| formula | space group | case | functional | result | expt. |
|---|---|---|---|---|---|
| hexagonal lithium peroxide | P-6, #174 | - | r2SCAN meta-GGA | density 2.34 g/cm³; energy above competing phases 24 meV/atom; cohesive energy 3.70 eV/atom | Li2O2 (P63/mmc): density 2.297 g/cm³ |
| tetragonal Ag$_{2}$AuGe$_{2}$Si$_{3}$P$_{6}$ | I-42m, #121 | temperature: 300 | derived from AMSET without the carriers' screening of phonons (r2SCAN's bands fitted to HSE06's, with spin-orbit coupling), and from the phonons' Boltzmann equation (r2SCAN) | peak figure of merit with holes at 900 K for the lattice scaled from 300 K 6.00 | - |
| LuGaO3 | R-3 | - | HSE06 hybrid DFT | computed least direct gap 5.78 eV; computed band gap with spin-orbit coupling 5.61 eV | - |
| BaSn3S4 | R3 | (3-1-21) surface | r2SCAN+rVV10 | surface energy 0.43 J/m2 | - |
| orthorhombic NaTlBi$_{4}$ | Pmmm, #47 | - | r2SCAN+rVV10 | formation energy -0.10 eV/atom | - |
| orthorhombic YTcRu | Ima2, #46 | spin-orbit: if heavy | r2SCAN meta-GGA | logarithmic mean energy of the phonons that couple in r2SCAN, with any correction for spin-orbit coupling 11.8 meV; London penetration depth without defects in r2SCAN, with any correction for spin-orbit coupling 64 nm; coherence length without defects in r2SCAN, with any correction for spin-orbit coupling 32 nm; spread of the superconducting gap over the Fermi surface in r2SCAN, with any correction for spin-orbit coupling 64 %; product of λ and the phonons' mean square energy in r2SCAN, with any correction for spin-orbit coupling 212 meV² | - |
| PtZn4 | Im-3m | (321) surface | r2SCAN meta-GGA | work function 4.21 eV | - |
| tetragonal Ag$_{2}$ZnO$_{2}$ | P4$_{1}$2$_{1}$2, #92 | - | r2SCAN meta-GGA | volume 14.1 Å³/atom | - |
| tetragonal calcium peroxide | I4$_{1}$/acd, #142 | - | r2SCAN+rVV10 | shear modulus 38 GPa; Young's modulus 101 GPa | - |
| trigonal AcMg$_{2}$Bi$_{2}$ | P-3m1, #164 | - | r2SCAN+rVV10 | net magnetic moment 0.00 μB/atom | - |
| triclinic Ti$_{5}$V$_{2}$O$_{13}$ | P-1, #2 | - | r2SCAN+U | formation energy -3.09 eV/atom | - |
| orthorhombic SrNiCo$_{2}$O$_{6}$ | Cmcm, #63 | (100) surface plane, without spin polarization | r2SCAN+U | surface energy 1.75 J/m2 | - |
| hexagonal tricopper arsenide | P6$_{3}$cm, #185 | - | r2SCAN meta-GGA | density 8.27 g/cm³; energy above competing phases 70 meV/atom; cohesive energy 3.57 eV/atom; states at Fermi level 0.19 per eV per atom | Cu3As (domeykite, I-43d): density 8.05 g/cm³ (294 K) |
| trigonal TaFe$_{2}$Ru$_{9}$Ga$_{6}$ | P-31m, #162 | (10-10) surface plane | r2SCAN meta-GGA | work function 4.72 eV | - |
| orthorhombic Cs$_{2}$CuP | Cmcm, #63 | temperature: 300 | HSE06 hybrid DFT | lattice thermal conductivity along c at 300 K by the Boltzmann equation in HSE06 0.66 W/(m K) | - |
| CsMgAlF6 | Imma | - | r2SCAN meta-GGA | computed band gap 8.06 eV | - |